First-principles data

According to TASK, an N vacancy with added 2 H near the interface of Al2SiO5 on GaN(0001) (1.5 Å into the GaN from interface 1, the Ga face, (0001), of GaN against Al2SiO5) (remark: one site in one model; the passivant doesn't stay bonded at the defect; the defect moves or rebonds away from this site; includes a wider rearrangement of the stack; an unsure charge correction; the same calculation in HSE06 missed its lab check) has a +5/+3 trap level above the GaN valence band edge of 1.18 eV.
According to TASK, a Ga vacancy with added H near the interface of Al2O3 on GaN(0001) (3.4 Å inside GaN from interface 1, Al2O3/GaN on the (0001) Ga face) (remark: one site in one model; one charge is only metastable; the defect moves or rebonds away from this site; includes a wider rearrangement of the stack; an unsure charge correction; the same calculation in HSE06 missed its lab check) has a +5/+4 trap level above the GaN valence band edge of -0.80 eV.